Simulation summary

With r²SCAN on r²SCAN+rVV10 geometries, we obtain for one HF molecule in GeSe2 with an amorphous structure (remark: not checked against measurements; a learned potential made the glass) a solution energy at the lowest site (from the free gas, negative if bound, median over 5 cells) of -0.34 eV.

Calculations on one triplet O2 molecule in Si-rich hydrogenated amorphous silicon nitride (a-SiN:H, 13 at.% H, Si52N56H16 supercell) with rev-vdW-DF2 on r²SCAN+rVV10 geometries (remark: not checked against measurements; the glass is a bond-switching model; the search can miss sites where the gas takes an electron or reacts) yield a solution energy at the lowest site (from the free gas, negative if bound, median over 5 cells) of -0.12 eV.

Calculations on one Ar atom in As2Se3 with an amorphous structure with r²SCAN on r²SCAN+rVV10 geometries (remark: not checked against measurements; a learned potential made the glass) yield a solution energy at the lowest site (from the free gas, negative if bound, median over 5 cells) of 0.17 eV.

With PBE0-D3(BJ) on r²SCAN+rVV10 geometries, we obtain for one N2 molecule in ZrSiO4 with an amorphous structure (remark: not checked against measurements; a learned potential made the glass) a solution energy at the lowest site (from the free gas, negative if bound, median over 5 cells) of 0.20 eV.

With rev-vdW-DF2 on r²SCAN+rVV10 geometries, we obtain for one H2O molecule in La2Hf2O7 with an amorphous structure (remark: not checked against measurements; a learned potential made the glass; for the intact gas, which may also react with the glass; in some cells a lower site may be missing, or the energy may include a settling of the glass) a solution energy at the lowest site (from the free gas, negative if bound, median over 2 cells) of -0.58 eV.

Calculations on one triplet O2 molecule in La2Si2O7 with an amorphous structure with rev-vdW-DF2 on r²SCAN+rVV10 geometries (remark: not checked against measurements; a learned potential made the glass; the search can miss sites where the gas takes an electron or reacts) yield a solution energy at the lowest site (from the free gas, negative if bound, median over 5 cells) of 0.15 eV.